First-principles data

r²SCAN+U predicts that TaVO4 (space group I4_1md) (at T = 600 K) has a frequency ω at which the normalized cumulative κL of 100 nm grains reaches 50% of 77 cm⁻¹ and a frequency ω at which the normalized cumulative κL of 100 nm grains reaches 90% of 289 cm⁻¹.
r2SCAN predicts that CuBe2GaSe4 (space group I-42m) (at T = 600 K) has a frequency ω at which the normalized cumulative κL of 100 nm grains reaches 50% of 64 cm⁻¹ and a frequency ω at which the normalized cumulative κL of 100 nm grains reaches 90% of 151 cm⁻¹.
r²SCAN+rVV10 gives ScPSe2S2 (space group P-1) (at 300 K) a frequency ω at which the normalized cumulative κL of 100 nm grains reaches 50% of 43 cm⁻¹ and a frequency ω at which the normalized cumulative κL of 100 nm grains reaches 90% of 123 cm⁻¹.
r²SCAN+rVV10 predicts that ordered Mg0.2Hg0.4Cd0.4Te (space group I-4m2) (at T = 300 K) has a frequency ω at which the normalized cumulative κL of 100 nm grains reaches 50% of 43 cm⁻¹ and a frequency ω at which the normalized cumulative κL of 100 nm grains reaches 90% of 81 cm⁻¹.
r2SCAN predicts that potassium tetratitanate (K2Ti4O9) (space group C2/m) (at T = 300 K) has a frequency ω at which the normalized cumulative κL of 100 nm grains reaches 50% of 100 cm⁻¹ and a frequency ω at which the normalized cumulative κL of 100 nm grains reaches 90% of 413 cm⁻¹.
r2SCAN gives Na3BiO4 (space group P2/c) (at T = 600 K) a frequency ω at which the normalized cumulative κL of 100 nm grains reaches 50% of 59 cm⁻¹ and a frequency ω at which the normalized cumulative κL of 100 nm grains reaches 90% of 381 cm⁻¹.
r²SCAN+U predicts that NbV2O6 (space group P1) (at T = 600 K) has a frequency ω at which the normalized cumulative κL of 100 nm grains reaches 50% of 98 cm⁻¹ and a frequency ω at which the normalized cumulative κL of 100 nm grains reaches 90% of 339 cm⁻¹.
r2SCAN gives TiSnGeO6 (space group P-31c) (at T = 300 K) a frequency ω at which the normalized cumulative κL of 100 nm grains reaches 50% of 113 cm⁻¹ and a frequency ω at which the normalized cumulative κL of 100 nm grains reaches 90% of 273 cm⁻¹.
r2SCAN gives BaCa2MgSi2O8 (space group P-3) (at T = 600 K) a frequency ω at which the normalized cumulative κL of 100 nm grains reaches 50% of 108 cm⁻¹ and a frequency ω at which the normalized cumulative κL of 100 nm grains reaches 90% of 426 cm⁻¹.
r²SCAN+U gives NiAu2F8 (space group P21/c) (at 600 K) a frequency ω at which the normalized cumulative κL of 100 nm grains reaches 50% of 39 cm⁻¹ and a frequency ω at which the normalized cumulative κL of 100 nm grains reaches 90% of 159 cm⁻¹.
r2SCAN gives Li3PS4 (space group Pmn21) (at 600 K) a frequency ω at which the normalized cumulative κL of 100 nm grains reaches 50% of 55 cm⁻¹ and a frequency ω at which the normalized cumulative κL of 100 nm grains reaches 90% of 140 cm⁻¹.
r²SCAN+rVV10 gives InGeSe (space group R-3m) (at 300 K) a frequency ω at which the normalized cumulative κL of 100 nm grains reaches 50% of 58 cm⁻¹ and a frequency ω at which the normalized cumulative κL of 100 nm grains reaches 90% of 115 cm⁻¹.
r²SCAN+U gives Ca2CrNbO6 (space group P2_1/c) (at T = 600 K) a frequency ω at which the normalized cumulative κL of 100 nm grains reaches 50% of 96 cm⁻¹ and a frequency ω at which the normalized cumulative κL of 100 nm grains reaches 90% of 309 cm⁻¹.
r²SCAN+rVV10 predicts that vanadium monotelluride (VTe) (space group P4/nmm) (at T = 300 K) has a frequency ω at which the normalized cumulative κL of 100 nm grains reaches 50% of 59 cm⁻¹ and a frequency ω at which the normalized cumulative κL of 100 nm grains reaches 90% of 241 cm⁻¹.
r2SCAN predicts that O3-potassium chromium disulfide (at T = 600 K) has a frequency ω at which the normalized cumulative κL of 100 nm grains reaches 50% of 104 cm⁻¹ and a frequency ω at which the normalized cumulative κL of 100 nm grains reaches 90% of 222 cm⁻¹.
r²SCAN+rVV10 predicts that Ba3TeSe2 (space group P-3m1) (at T = 600 K) has a frequency ω at which the normalized cumulative κL of 100 nm grains reaches 50% of 54 cm⁻¹ and a frequency ω at which the normalized cumulative κL of 100 nm grains reaches 90% of 89 cm⁻¹.